Computed values

Zr-Ta-Ir-Rh compound Zr6Ta3Ir2Rh (space group Cmmm, #65)
functional: DFT (PBEsol)
remark: without LO-TO splitting
ω_max(Γ): 217 cm-1

LaRhAsF (space group P4/nmm, #129)
functional: PET-MAD-S 1.6 (machine-learned potential)
remark: without LO-TO splitting
ω_max(Γ): 250 cm-1

CsAlSe3 (cesium aluminum selenide) (space group Cc, #9), -0.8% (001) biaxial strain
functional: r2SCAN meta-GGA
remark: without LO-TO splitting
ω_max(Γ): 406 cm-1

Hf-Ru-Cu compound Hf2RuCu (space group Fm-3m, #225), -1.6% [110] uniaxial strain
functional: HSE06 hybrid DFT
remark: without LO-TO splitting
ω_max(Γ): 169 cm-1